At the TM level, monoclinic Fe3PtNi4 [C2/m, No. 12] shows a density of states N(E) averaged over approximately EF ± 0.2 eV of 0.625 states/eV per atom, a spin polarization ratio near the Fermi energy of -49.59 % and a maximum atom-resolved spin moment of 2.829 Bohr magnetons.
According to r²SCAN, Ir5Ni3 [I-4m2] (-2.4% biaxial strain in the (001) plane) has a density of states N(E) averaged over approximately EF ± 0.2 eV of 1.404 states/eV per atom, a strain-induced change in total energy of 22.11 meV/atom and a mean biaxial stress (tension positive) of -12.07 GPa.
At the WC level, orthorhombic HfV2C2 [Immm, No. 71] shows a density of states N(E) averaged over approximately EF ± 0.2 eV of 0.342 states/eV per atom.
According to MS-PBEl, TiV2Ga3 [Cmmm] has a density of states N(E) averaged over approximately EF ± 0.2 eV of 0.483 states/eV per atom.
At the HSE06 level, orthorhombic YCo [Cmcm, No. 63] (-3% strain applied along the [100] axis) shows a density of states N(E) averaged over approximately EF ± 0.2 eV of 0.460 states/eV per atom and an average band velocity magnitude at EF of 4.354 10⁵ m/s.
At the PBEsol level, cubic TaSn [F-43m, No. 216] shows a density of states N(E) averaged over approximately EF ± 0.2 eV of 1.122 states/eV per atom and an average band velocity magnitude at EF of 2.939 10⁵ m/s.
According to r²SCAN, Cu2HgPbSe2Te2 [C2] (-2% uniaxial strain along [001]) has a density of states N(E) averaged over approximately EF ± 0.2 eV of 0.247 states/eV per atom, a strain-induced change in total energy of 1.058 meV/atom and a uniaxial normal stress (compression negative) of -0.575 GPa.
At the BEEF-vdW level, Ru2Pt [P-3m1] (at 20 GPa) shows a density of states N(E) averaged over approximately EF ± 0.2 eV of 1.129 states/eV per atom, a spin polarization ratio near the Fermi energy of -10.63 % and a maximum atom-resolved spin moment of 1.272 Bohr magnetons.
According to HSE06, tetragonal Ag3BiSe4 [I-42m, No. 121] (-2.4% biaxial strain parallel to (001)) has a density of states N(E) averaged over approximately EF ± 0.2 eV of 0.212 states/eV per atom.
According to vdW-DF3-opt2, rhombohedral Mo3W3Si2 [R32, No. 155] has a density of states N(E) averaged over approximately EF ± 0.2 eV of 0.461 states/eV per atom.
According to GW (G0W0@PBE), bcc Sb (at 1 GPa) has a density of states N(E) averaged over approximately EF ± 0.2 eV of 0.598 states/eV per atom and an average band velocity magnitude at EF of 14.78 10⁵ m/s.
According to LDA, monoclinic Ta4VW [C2/m, No. 12] (+2.25% [010]/[001] shear strain) has a density of states N(E) averaged over approximately EF ± 0.2 eV of 1.241 states/eV per atom.
At the AM05+U level, GdNiO2 [P4/mmm] shows a density of states N(E) averaged over approximately EF ± 0.2 eV of 0.314 states/eV per atom, an average band velocity magnitude at EF of 4.955 10⁵ m/s, a spin polarization ratio near the Fermi energy of 11.87 % and a maximum atom-resolved spin moment of 6.888 Bohr magnetons.
At the r2SCAN+rVV10 level, monoclinic CuTi2Te4 [C2/m, No. 12] shows a density of states N(E) averaged over approximately EF ± 0.2 eV of 0.706 states/eV per atom.
According to HSE06, trigonal SnPtS3Te [P3m1, No. 156] (+0.8% strain applied along the [11-20] axis) has a density of states N(E) averaged over approximately EF ± 0.2 eV of 0.152 states/eV per atom.
At the rVV10 level, orthorhombic Sn2Te [Cmcm, No. 63] shows a density of states N(E) averaged over approximately EF ± 0.2 eV of 0.176 states/eV per atom.
At the r²SCAN level, monoclinic CrRu2Pt6 [C2/m, No. 12] (in the CrRu2Rh6 lattice) shows a density of states N(E) averaged over approximately EF ± 0.2 eV of 1.057 states/eV per atom.
According to SCAN, rhombohedral Hf2Mn3Ga [R-3m, No. 166] (at 5 GPa) has a density of states N(E) averaged over approximately EF ± 0.2 eV of 0.748 states/eV per atom.
According to r²SCAN, tetragonal Cd8Pb [I4/mmm, No. 139] (remark: doubtful) has a density of states N(E) averaged over approximately EF ± 0.2 eV of 0.288 states/eV per atom.
According to HSE06, GdTe2 [P4/nmm] (+2% uniaxial strain along [001]) (remark: doubtful) has a density of states N(E) averaged over approximately EF ± 0.2 eV of 0.145 states/eV per atom.
According to PBEsol, tetragonal V7Zn [I4/mmm, No. 139] has a density of states N(E) averaged over approximately EF ± 0.2 eV of 1.391 states/eV per atom, a modulus of rigidity (Hill average) of 41.62 GPa, an E_Hill of 116.2 GPa, a C11 of 254.4 GPa, a C12 of 150.3 GPa and a C13 of 153.0 GPa.
At the HSE12 level, monoclinic IrPt5 [C2/m, No. 12] shows a density of states N(E) averaged over approximately EF ± 0.2 eV of 0.819 states/eV per atom.
At the r²SCAN level, orthorhombic Ni3Fe [Pmmn, No. 59] shows a density of states N(E) averaged over approximately EF ± 0.2 eV of 0.678 states/eV per atom, a spin polarization ratio near the Fermi energy of -63.18 % and a maximum atom-resolved spin moment of 3.075 Bohr magnetons. Experiment gives Ni3Fe (Cu3Au type, Pm-3m) an ordered moment of 2.99 μB (for Fe, ordered state).
At the r²SCAN level, orthorhombic Au2Cu [Cmcm, No. 63] (+1% biaxial strain parallel to (001)) shows a density of states N(E) averaged over approximately EF ± 0.2 eV of 0.268 states/eV per atom, a strain-induced change in total energy of 1.129 meV/atom and a mean biaxial stress (tension positive) of 1.199 GPa.
According to PBEsol, monoclinic Ti4Pd3Au [Pm, No. 6] (in the Zr4Pd3Au lattice) has a density of states N(E) averaged over approximately EF ± 0.2 eV of 1.330 states/eV per atom.
According to r²SCAN, orthorhombic Sn2S3Se [Fmm2, No. 42] (at 12 GPa) has a density of states N(E) averaged over approximately EF ± 0.2 eV of 0.375 states/eV per atom.
At the BEEF-vdW level, trigonal Cs2AlF6 [P-3m1, No. 164] (at 15 GPa) (remark: doubtful: the average over energy may be far from the value at the Fermi level itself, and can even change the other way) shows a density of states N(E) averaged over approximately EF ± 0.2 eV of 1.455 states/eV per atom.
According to SCAN+rVV10, MgTiFe4 [F-43m] (+1% uniaxial strain along [111]) (remark: doubtful) has a density of states N(E) averaged over approximately EF ± 0.2 eV of 0.758 states/eV per atom, a spin polarization ratio near the Fermi energy of -25.08 % and a maximum atom-resolved spin moment of 2.036 Bohr magnetons.
According to HSE06, CoNi3 [P-6m2] (+0.5% biaxial strain in the (0001) plane) (remark: doubtful: the average over energy may be far from the value at the Fermi level itself, and can even change the other way) has a density of states N(E) averaged over approximately EF ± 0.2 eV of 0.463 states/eV per atom.
According to r²SCAN, tetragonal Ti7Bi [I4/mmm, No. 139] (+1.5% biaxial strain parallel to (110)) has a density of states N(E) averaged over approximately EF ± 0.2 eV of 1.143 states/eV per atom, a strain-induced change in total energy of 5.022 meV/atom and a mean biaxial stress (tension positive) of 3.526 GPa.
According to BEEF-vdW, rhombohedral VTi5Al2 [R-3m, No. 166] has a density of states N(E) averaged over approximately EF ± 0.2 eV of 1.137 states/eV per atom, a spin polarization ratio near the Fermi energy of -21.87 % and a maximum atom-resolved spin moment of 1.066 Bohr magnetons.
At the TM level, L21-TiNi2Al shows a density of states N(E) averaged over approximately EF ± 0.2 eV of 0.851 states/eV per atom and an average band velocity magnitude at EF of 2.891 10⁵ m/s.